| Compound | Symmetry | Method | Result | expt. |
|---|---|---|---|---|
| ScZrPt₆ | R3̄m | the RPA on formation and cohesion (on r²SCAN's orbitals) | cohesive energy E_coh from ACFDT-RPA 6.54 eV/atom | - |
| Ti8C2N3 | C2/m | the RPA on formation and cohesion (on r²SCAN's orbitals) | cohesive energy E_coh from ACFDT-RPA 6.23 eV/atom | - |
| NiAs-type baria | P6₃/mmc | the RPA on formation and cohesion (on r²SCAN's orbitals) | cohesive energy E_coh from ACFDT-RPA 4.91 eV/atom; formation energy from exact exchange plus RPA correlation (EXX+RPA) -2.78 eV/atom | BaO (Fm-3m): cohesive energy 5.0837 eV per atom (0 K), formation enthalpy -554 kJ/mol (298 K) |
| In₂GeTe₄ | I4̄ | the RPA on formation and cohesion (on r²SCAN's orbitals) | cohesive energy E_coh from ACFDT-RPA 2.71 eV/atom; formation energy from exact exchange plus RPA correlation (EXX+RPA) -0.19 eV/atom | - |